Simulation summary

Formula & Space group & Case & Theory & Remark & Ionization energy [eV] & experimental value \\
\hline
GeSi3 (010) surface & P21/m, no. 11 & H-capped slab of thickness 7.8 Å & hybrid DFT (HSE06) & - & 5.27 & - \\
Ga2SeS & R3m, no. 160 & 2D form, 1 monolayer & optB88-vdW & doubtful & 6.45 & - \\
TiO2-II (100) surface & Pbcn, no. 60 & thickness t = 9.1 Å & hybrid DFT (HSE06) & - & 8.84 & TiO2 (phase not stated): ionisation energy 7.3 eV \\
rutile GeO2 (101) surface & P42/mnm, no. 136 & thickness t = 9.7 Å & HSE06@PBE & - & 8.67 & - \\
β-Si3N4 & P63/m & (0001) surface, 7.3 Å film & PBE+D3 & - & 5.67 & - \\
β-NaS (11-20) surface & P63/mmc, no. 194 & thickness t = 9.0 Å & DFT (PBE) & - & 4.08 & - \\
MgZn2SeTe2 (010) surface & Imm2, no. 44 & thickness t = 4.3 Å & DFT (PBE) & - & 5.42 & - \\
ST12 Ge (001) surface & - & H-capped slab of thickness 3.6 Å & DFT (PBE) & - & 5.76 & - \\